DFT results

Task: estimate the r2SCAN+rVV10 result for a surface O atom (bonded to Si, and to Co of the adsorbate; 0.3 Å below the adsorbate-free surface's top heavy atom) beside the adsorbed product of the step O-Co(C5H5)* + H2O2 → O-Co(OOH)* + CpH (earlier: CoCp2 binds at O-H and loses Cp as CpH) on α-cristobalite SiO2(101) with 4.9 single silanols per nm² (coverage 0.61 per nm²) (remark: the product may have lower forms).
Answer: bond length O-Si 1.59 Å and bond length O-Co (to the adsorbate) 1.82 Å